{"compound": "formation of Hacac* and Mo(acac)* from Mo(acac)2* and H* on Mo(321)", "system": "Hacac: acetylacetone (enol), acac: acetylacetonate", "method": "r2SCAN+rVV10//rev-vdW-DF2", "remark": "this method puts whole depositions too far uphill", "reaction energy at infinite separation of the adsorbed species [eV]": 0.45}
{"compound": "CH3C(C)CO(a) → CH3CC(a) + CO(a) on the ruthenium (0001) surface", "method": "r2SCAN+rVV10//rev-vdW-DF2", "remark": "not checked against measurements", "reaction energy at infinite separation of the adsorbed species [eV]": -0.52}